Computed values

We ran hybrid DFT (HSE06) on NiTi8O18 (C2/m) and found that its theoretical band-gap energy is 2.22 eV. We ran DFT (r2SCAN) on the (001) surface of BaSi2O2N2 (Pbcn) and found that its semilocal IP is 4.82 eV and its EA (semi-local DFT) is 1.31 eV. We ran DFT (r2SCAN) on Lu2Mg5O8 (I4/mmm) and found that its bulk modulus is 158 GPa. We ran RPBE against the same mixture relaxed again on Ca3Ir2 (R-3) (compare: mixture) and found that its energy above the competing-phase mixture (RPBE) is 157 meV atom⁻¹.